DFT results

HSE06 run on InAl4N5 in #36, temperature: 300, grain: 20 finished: lattice thermal conductivity along the most conductive direction at 300 K from the Boltzmann transport equation with HSE06 = 105.19 W/m-K, mean phonon thermal conductivity κph at 300 K for isotopically pure material (Boltzmann transport, HSE06) = 71.78 W/m-K, fraction of the scattering of heat-carrying phonons arising from four-phonon (4ph) processes in an HSE06 Boltzmann transport calculation at 300 K = 2.0 %, thermal-conductivity-weighted median phonon mean free path at 300 K from HSE06 BTE calculations = 170.2 nm, κph(300 K) along a from HSE06 Boltzmann transport calculations = 105.19 W/m-K, phononic thermal conductivity κph parallel to the crystallographic b axis at 300 K from the BTE at the HSE06 level = 34.35 W/m-K
r2SCAN run on CuZnAuSiTe4 in I-4, temperature: 300 finished: largest principal value of the r2SCAN BTE lattice thermal conductivity tensor at 300 K = 1.53 W/m-K, Tr(κL)/3 of the isotopically pure material at 300 K (BTE, r2SCAN functional) = 1.44 W/m-K, four-phonon scattering rate of heat-carrying phonons normalized to their total rate at 300 K (Boltzmann equation, r2SCAN functional) = 25.8 %, MFP below which phonons contribute 50% of κ_lat at 300 K (r²SCAN, BTE) = 55.4 nm, lattice thermal conductivity along the a axis at 300 K from the Boltzmann transport equation with r2SCAN = 1.53 W/m-K, b-axis κl at T = 300 K obtained by solving the BTE with the r²SCAN functional = 1.53 W/m-K
r2SCAN run on Zr5Ge3 in #193 finished: electron–phonon coupling constant times mean square phonon energy in r2SCAN = 107 meV², logarithmic moment ω_log of the Eliashberg spectral function at the r2SCAN level = 18.0 meV
r2SCAN+rVV10 run on NiHg4As4P6 in #216 finished: B0 = 78 GPa